We ran DFT-r2SCAN on BaRhSi [P213] and found that its calculated electronic band gap is 0.00 eV.
When HgZnSSe [R3m] is calculated with PET-MAD-S 1.6+D3(BJ) (machine-learned potential), the formation enthalpy is -0.55 eV/atom.
We ran mBEEF on YCr2Ge2 [I4/mmm] (cell parameters taken from YCr2Si2) and found that its net magnetization is 0.00 μ_B/atom.
When Pb5SnS5Te [P3m1] is calculated with HSE03, the calculated electronic band gap is 0.27 eV.
When LaTlSeTe [R3m] is calculated with BLYP, the θ_D from the mean sound velocity is 148.7 K.
When Nb4Mo2Si3Ge [Immm] is calculated with DFT-PBEsol, the formation enthalpy is -0.55 eV/atom.
We ran DFT-HSE06 on NbAg4 [C2/m] (cell parameters taken from VAg4) and found that its mean density of states in a window of roughly ±0.4 eV centred on E_F is 0.629 states/eV per atom.
When NiPtGe4 [P21212] is calculated with optB88-vdW, the mean density of states in a window of roughly ±0.4 eV centred on E_F is 0.416 states/eV per atom.
We ran DFT-PBEsol on CuScGaTe4 [P222] and found that its formation enthalpy is -0.34 eV/atom.
When IBr3 [P-1] is calculated with rev-vdW-DF2, the conduction-band effective mass is 0.33 m_e.
We ran revPBE0 on KScBi2O6 [R3] and found that its calculated minimum direct band gap is 2.132 eV.
We ran DFT-r2SCAN on UPt2In [Fm-3m] (remark: not the ground state) and found that its V/N is 19.9 Å^3/atom.
We ran DFT-r2SCAN on Mn5Fe3 [Cmmm] and found that its net magnetization is 3.40 μ_B/atom.
We ran DFT-r2SCAN on Ba2SrCaP2O [Cmme] and found that its V/N is 27.2 Å^3/atom.
When LiSbS2 [Pnma] is calculated with HSE06+D3 (remark: doubtful: two programs disagree under rev-vdW-DF2), the V/N is 21.5 Å^3/atom.
We ran SCAN on Al5PSb4 [I-4] and found that its hole effective mass (harmonic mean over directions) is 0.251 m_e.
We ran SCAN+rVV10 on B2 TiRu [Pm-3m] (-0.5% uniaxial deformation along [111]) and found that its mean density of states in a window of roughly ±0.2 eV centred on E_F is 0.217 states/eV per atom, its Fermi velocity averaged over the Fermi surface is 7.035 10⁵ m/s, its E(ε) − E(0) is 0.197 meV/atom and its uniaxial stress (+ tensile, − compressive) is -1.282 GPa.
We ran HSE06+D3(BJ) on C3H20Cl2N2O5Pt [P-1] (at 1.5 GPa) and found that its calculated electronic band gap is 3.77 eV.
When Ba2BiTaO6 [R-3] (pressure: 2 GPa) is calculated with DFT-HSE06, the V/N is 15.5 Å^3/atom.
We ran DFT-PBEsol on V7Rh [Im-3m] and found that its isotropic Poisson ratio (VRH) is 0.400.
We ran MACE-MPA-0 (machine-learned potential) on Ta5Nb5Mn2 [Pmm2] (Pmm2 configuration, 52% heteroatomic pairs) and found that its formation enthalpy is -0.02 eV/atom.
We ran DFT (LDA) on Ge2Sn3C3 [Pm] (+0.75% uniaxial deformation along [100]) and found that its mean density of states in a window of roughly ±0.2 eV centred on E_F is 0.055 states/eV per atom.
We ran PBEsol+D3 on RbAgC2 [P42/mmc] and found that its formation enthalpy is 0.51 eV/atom.
When MnCr2SiSe6 [R3] ((0001) in-plane biaxial strain of +1%) is calculated with DFT-r2SCAN, the V/N is 20.8 Å^3/atom.